Calculated properties

DFT (r2SCAN) run on rhombohedral Cd₄RbAs₃ (101̄4) [R3̄m, #166] finished: surface energy per unit area = 0.32 J m⁻²